DFT results

Crystal, Space group, Case, Functional, Remark, Result
ZnTe, F-43m, "Mn migration by the interstitial mechanism, zinc-blende, charge +1, unpaired electrons: 4", HSE06, -, migration barrier in all three dimensions 0.48 eV
Mn7Pd9 intermetallic, "I4/mmm, #139", gallium dissolved at low concentration, r²SCAN, it replaces Mn, solution enthalpy at the solid solubility limit -0.02 eV; change in volume on solute incorporation -1.3 Å³ per solute atom